DFT results

Within PBEsol, Pb2TlKBr6 [R3] is found to have a CBM effective mass of 0.69 m_e.
Within PET-OMat-S (machine-learned potential), MgNb2S4 [Pnnm] (remark: without LO-TO splitting) is found to have a top zone-centre optical mode of 398 cm-1.
Within HSE06, SnRb2Se2O8 [R-3m] is found to have a cell volume per atom of 16.5 Å3/atom.
Within SevenNet-0 (machine-learned potential), BaCaAsBr [R-3m] is found to have a GH of 11.73 GPa, an aggregate Young's modulus Y (VRH) of 30.69 GPa, a single-crystal elastic constant C11 of 50.16 GPa, a single-crystal elastic constant C12 of 28.33 GPa, a single-crystal elastic constant C13 of 20.00 GPa and a single-crystal elastic constant C33 of 25.32 GPa.
Ag2BaSiTeS2Se [P1] was studied in r2SCAN, where its mh* (harmonic average over directions) equals 0.365 m_e.
Within rSCAN, SnInAu6 [Cmmm] ([100], [010] shear strain component = +2.25%) is found to have a calculated E_gap of 0.00 eV.
Mo2SnSe8 [P-3m1] was studied in HSE06+D3(BJ) (remark: doubtful: it includes the strain energy of another functional's geometry), where its formation enthalpy equals 0.14 eV per atom.
PdCuIn2 [P-6m2] was studied in HISS, where its cell volume per atom equals 18.2 Å3/atom.
Within HSE06+D3(BJ), C14H10N4O4 [P-1] (-2.4% uniaxial strain along [100]) (remark: doubtful) is found to have a CBM effective mass of 3.84 m_e.
Pt2PdPTe [P21/m] was studied in rMS-RPBEl, where its calculated E_gap equals 0.00 eV.
Sn4Ir2Mn [R-3m] was studied in PBEsol+SOC (remark: not the ground state), where its density of states N(E) averaged over approximately EF ± 0.2 eV equals 0.680 states/eV per atom, its highest spin moment of any atom equals 3.246 Bohr magnetons and its magnitude of the largest atomic orbital magnetic moment equals 0.027 Bohr magnetons.
Within PBEsol, VHf8 [I4/mmm] is found to have a formation enthalpy of 0.16 eV per atom.
Within PBEsol, InU [P4/mmm] is found to have a lowest optical-branch frequency at the BZ center (negative for an imaginary mode) of 89.85 cm-1.
Zn3Hg3SSe5 [P3m1] (+1.2% isotropic strain within the (0001) plane) was studied in LDA, where its calculated E_gap equals 0.00 eV.
Within M05, BeMg3S2Se2 [R3m] (-2.25% biaxial strain in the (10-10) plane, other dimensions held) is found to have a calculated smallest valence-to-conduction band gap at the same k-point of 5.015 eV.
Within r2SCAN, FeRhSr2Ge2 [P-4m2] (lattice parameters set to Sr2RhFeSi2 values) is found to have a density of states N(E) averaged over approximately EF ± 0.2 eV of 0.860 states/eV per atom, a DOS spin polarization near EF of -25.33 % and a highest spin moment of any atom of 2.441 Bohr magnetons.
Within PBEsol, Zn2RbCl5 [C2] is found to have a GH of 4.32 GPa, an aggregate Young's modulus Y (VRH) of 11.08 GPa, a Poisson's ratio (Voigt–Reuss–Hill average) of 0.282, an isotropic aggregate VP of 2.192 km/s and an isotropic aggregate VS of 1.208 km/s.
Hg3Sc2Sb4 [P-43m] (under uniaxial strain of +2.4% in the [110] direction) was studied in r2SCAN, where its density ρ equals 6.776 g/cm3, its average nearest-neighbor distance equals 2.857 angstrom, its d_min(Sc–first shell) equals 2.851 angstrom, its longest Sc bond length in the first coordination shell equals 2.874 angstrom and its avg. transverse strain εT equals -0.920 %.
CuS2TaO7 [Cmcm] was studied in MACE-MPA-0+D3(BJ) (machine-learned potential), where its cell volume per atom equals 13.7 Å3/atom.
Within r2SCAN, Pb4SSe2Te [R3m] (remark: doubtful) is found to have a CBM effective mass of 0.16 m_e.
Within HSE06, Ag3CeAs2 [P-3m1] is found to have a magnetic moment of 0.17 μB/atom.
SiNH6F [R3m] was studied in HSE06+BSE, where its median optical transition energy equals 8.653 eV.
Within PBEsol, Sn4Rh3 [R-3m] is found to have a cell volume per atom of 18.6 Å3/atom.
NbMnS4 [P2/m] (lattice parameters set to NbWS4 values) was studied in LDA, where its density of states N(E) averaged over approximately EF ± 0.2 eV equals 0.469 states/eV per atom, its DOS spin polarization near EF equals -41.40 % and its highest spin moment of any atom equals 1.866 Bohr magnetons.